Q: What does r2SCAN+rVV10 give for aluminum titanium selenide (AlTiSe3) [#36]?
A: The ΔHf is -1.14 eV/atom.

Q: What does r2SCAN meta-GGA give for lanthanum niobium oxide (La2NbO5) [#12]?
A: The ΔHf is -3.29 eV/atom.

Q: What does r2SCAN meta-GGA give for Y5ScFe12Os6B12 [R-3m]?
A: The ΔHf is -0.33 eV/atom.

Q: What does r2SCAN+rVV10 give for Bi5Ge4Hf [#28] (no spin)?
A: The ΔHf is -0.07 eV/atom.

Q: What does r2SCAN meta-GGA give for indium carbide (In4C) [#147]?
A: The ΔHf is 0.02 eV/atom.

Task: estimate the r2SCAN meta-GGA result for Ti3C [P-3m1].
Answer: ΔHf -0.51 eV/atom

Q: What does r2SCAN+rVV10 give for V3Tc3MnRu [R-3m]?
A: The ΔHf is -0.34 eV/atom.

Task: estimate the r2SCAN+rVV10 result for GaGeBi2 [P-3m1].
Answer: ΔHf 0.20 eV/atom

Task: estimate the r2SCAN meta-GGA result for yttrium iron silicide (YFeSi) [#62].
Answer: ΔHf -0.52 eV/atom

Q: What does r2SCAN meta-GGA give for strontium germanide (SrGe4) [#166]?
A: The ΔHf is -0.29 eV/atom.

Q: What does r2SCAN+rVV10 give for MgSb2SiTe6 [R-3m]?
A: The ΔHf is -0.20 eV/atom.

Q: What does HSE06 hybrid DFT give for gold hafnium titanium oxide (AuHfTiO5) [#2]?
A: The ΔHf is -2.50 eV/atom.